Computed values

formula & symmetry & method & result \\
\hline
LaZn2Sn2 & I4/mmm & DFT (r2SCAN) & DOS at the Fermi level (SOC included) 0.24 per eV per atom \\
intermetallic Pt$_8$Cu$_2$Au & C2/m & DFT (r2SCAN) & DOS at the Fermi level (SOC included) 0.92 per eV per atom \\
VMoPt4 & Pmmm & DFT (r2SCAN) & DOS at the Fermi level (SOC included) 0.51 per eV per atom \\
Ca2LaAu3 & P4/mmm & DFT (r2SCAN) & DOS at the Fermi level (SOC included) 0.62 per eV per atom \\
Ti6WRh5 & Cmmm & DFT (r2SCAN) & DOS at the Fermi level (SOC included) 0.92 per eV per atom; cohesive energy per atom with spin-orbit coupling (SOC) 5.85 eV atom⁻¹ \\
intermetallic Nb$_2$Mn$_3$Sn & P6$_3$/mmc & DFT (r2SCAN) & DOS at the Fermi level (SOC included) 0.68 per eV per atom \\
LaPtSnSi (lanthanum platinum tin silicide) & P2$_1$/m & DFT (r2SCAN) & DOS at the Fermi level (SOC included) 0.34 per eV per atom \\
KRh$_2$SbP & I4mm & DFT (r2SCAN) & DOS at the Fermi level (SOC included) 0.28 per eV per atom \\
intermetallic Ce$_3$Pt$_3$InSn$_2$ & Amm2 & DFT (r2SCAN) & DOS at the Fermi level (SOC included) 0.99 per eV per atom \\
intermetallic Ba$_8$PdAgAu$_2$ & P2/m & DFT (r2SCAN) & DOS at the Fermi level (SOC included) 0.79 per eV per atom \\
intermetallic Ta$_2$Ga$_3$Al$_4$ & C2/m & DFT (r2SCAN) & DOS at the Fermi level (SOC included) 0.34 per eV per atom \\
LaAu$_3$Si (lanthanum gold silicide) & I4mm & DFT (r2SCAN) & DOS at the Fermi level (SOC included) 0.49 per eV per atom \\
Sc$_6$BiAs$_2$P$_3$ & C2/m & DFT (r2SCAN) & DOS at the Fermi level (SOC included) 0.15 per eV per atom \\
intermetallic MgIrCu & Imma & DFT (r2SCAN) & DOS at the Fermi level (SOC included) 0.60 per eV per atom; cohesive energy per atom with spin-orbit coupling (SOC) 4.23 eV atom⁻¹ \\
intermetallic WPd$_5$Cu$_4$ & P4/mmm & DFT (r2SCAN) & DOS at the Fermi level (SOC included) 0.49 per eV per atom \\
La4Ni3Sb8 & I-42m & r2SCAN+rVV10 & DOS at the Fermi level (SOC included) 0.52 per eV per atom \\